Computed values

hexagonal GaN, manganese-on-gallium substitution paired with a fluorine-on-nitrogen substitution (MnGa–FN), charge +1, spin 5/2, about Cs symmetry, nucleus: Ga with 4 N at 1.92 to 1.96 Å, 3.12 Å from the atom with the most spin, mean of 2 alike by r2SCAN on HSE06 geometries => ⁶⁹Ga quadrupole coupling constant -6.50 MHz, atomic spin population (Voronoi partitioning) 0.009 electrons